First-principles data

## Sc2TiO5 (space group Cmcm), (001) surface, 15.0 Å film
HSE06 results
surface formation energy: 1.16 J m⁻²

## iron aluminum silicide Fe₅Al₄Si (space group P4/mmm, tetragonal), (101) surface, film thickness 5.5 Å
r2SCAN results
remark: doubtful: it includes the strain energy of another functional's geometry
surface formation energy: 1.93 J m⁻²